Calculated properties

Mg2TeS (P6_3/mmc) by r2SCAN+rVV10 -> volume 21.6 Å³/atom
AgUS3 (silver uranium sulfide) (C2/m) by an independent-particle absorption spectrum (r2SCAN, shifted to HSE06's gap) -> calculated height of the onset of absorption above the band gap 0.13 eV, birefringence at 589 nm 0.534, refractive index at 589 nm 3.11
Tl4Te2SeS (Pmc21) by optB86b-vdW -> net magnetic moment 0.00 μB/atom
Cs5Co9ZnAs10 (I-4), double counting: fixed, bands: r2scan, kelvin: 600, wavelength: 5000 by r2SCAN+DMFT at 600 K with no U on the anions and a fixed double counting, paramagnetic, from the conductivity under 0.5 eV -> plasma energy of the conductivity under 0.5 eV by DMFT 3.00 eV